Q: What does PET-OMat-S (machine-learned potential) give for Co5NbW4 (#123)?
A: The formation energy is 0.19 eV per atom.

Task: estimate the HSE result for BeHgZn2S4 (R3m) (remark: doubtful: it includes the strain energy of another functional's geometry).
Answer: formation energy -0.73 eV per atom

Q: What does MACE-MPA-0 (machine-learned potential) give for platinum(II) oxide (PtO) (#225)?
A: The formation energy is 0.40 eV per atom.
Measurements on PtO (P42/mmc) find a formation enthalpy of -71.2 kJ/mol (298 K).

Task: estimate the SevenNet-l3i5 (machine-learned potential) result for Cu4STe3 (#99) (remark: doubtful: it includes the strain energy of another functional's geometry).
Answer: formation energy -0.07 eV per atom

Task: estimate the r²SCAN+SOC result for BiC2Pb3Y8 (#38).
Answer: formation energy -0.83 eV per atom

Q: What does LDA give for calcium hydride (CaH2) (#225)?
A: The formation energy is -0.68 eV per atom.
Measurements on CaH2 (Pnma) find a formation enthalpy of -181.5 kJ/mol (single crystal, 298 K).

Task: estimate the rev-vdW-DF2 result for SnIn2Se4 (R-3m) (R-3m order with 20% unlike pairs).
Answer: formation energy -0.47 eV per atom

Q: What does r²SCAN give for As3Ga4InN2 (#44)?
A: The formation energy is -0.25 eV per atom.

Q: What does PET-OMat-S (machine-learned potential) give for dichromium carbide (Cr2C) (#58)?
A: The formation energy is -0.15 eV per atom.

Task: estimate the r²SCAN result for BiKMg2RbSb (#39) (remark: doubtful: it includes the strain energy of another functional's geometry).
Answer: formation energy -0.67 eV per atom

Task: estimate the SCAN+rVV10 result for Ga2In4LaPd (#123) (remark: doubtful: it includes the strain energy of another functional's geometry).
Answer: formation energy -0.57 eV per atom

Q: What does LDA give for BiC2O3 (#12) (remark: doubtful: it includes the strain energy of another functional's geometry)?
A: The formation energy is -1.01 eV per atom.

Task: estimate the LDA result for Pb2Hg2ZnSe5 (I-4m2) (remark: doubtful: it includes the strain energy of another functional's geometry).
Answer: formation energy -0.26 eV per atom

Q: What does LAK give for aluminum phosphate (AlPO4) (#180) (remark: doubtful: it includes the strain energy of another functional's geometry)?
A: The formation energy is -2.93 eV per atom.
As measured, AlPO4 (hexagonal, P3121) has a formation enthalpy of -1734 kJ/mol (298.15 K).

Task: estimate the HSE result for Al6N5P (#146).
Answer: formation energy -1.24 eV per atom

Q: What does r²SCAN give for Al4CaSr5 (#123)?
A: The formation energy is -0.09 eV per atom.

Task: estimate the HSE result for Ag2CdGeS3Se (#8).
Answer: formation energy -0.43 eV per atom

Q: What does BEEF-vdW give for AgNb4Ru5 (#12)?
A: The formation energy is -0.11 eV per atom.

Q: What does optPBE-vdW give for Hg2MgSTe2 (#119)?
A: The formation energy is -0.35 eV per atom.

Task: estimate the GGA-PBEsol result for F6Na2Te (#162) (P-31m-type order, 33% pairs of dissimilar atoms).
Answer: formation energy -2.06 eV per atom

Task: estimate the N12 result for Bi3CoLa2Rh4 (#115).
Answer: formation energy -0.44 eV per atom

Q: What does r²SCAN give for C5FeS5 (#15) (remark: doubtful: it includes the strain energy of another functional's geometry)?
A: The formation energy is 0.64 eV per atom.

Q: What does HSE give for Hf3Sn (Pm-3m)?
A: The formation energy is -0.25 eV per atom.

Q: What does LDA give for CdHg4Se2Te3 (#119)?
A: The formation energy is -0.16 eV per atom.

Q: What does LAK give for In4O8Si (#12) (remark: doubtful: it includes the strain energy of another functional's geometry)?
A: The formation energy is -2.02 eV per atom.

Task: estimate the MS-B86bl result for S6SeTeZr4 (#156) (remark: doubtful: it includes the strain energy of another functional's geometry).
Answer: formation energy -1.43 eV per atom

Task: estimate the r²SCAN result for AlPd2Ti (#194).
Answer: formation energy -0.71 eV per atom

Q: What does AM05 give for Al2In3NSb4 (#5) (remark: doubtful: it includes the strain energy of another functional's geometry)?
A: The formation energy is -0.12 eV per atom.

Q: What does LDA give for C2Hf7N2Nb (#25) (remark: doubtful: it includes the strain energy of another functional's geometry)?
A: The formation energy is -1.07 eV per atom.

Q: What does GGA-PBEsol give for AsCl4Rb (#5)?
A: The formation energy is -1.18 eV per atom.

Task: estimate the r²SCAN result for Ba2NbO6Tl (#12).
Answer: formation energy -2.65 eV per atom

Q: What does GGA-PBEsol give for NbZn6Zr (#65) (Cmmm-ordered)?
A: The formation energy is -0.22 eV per atom.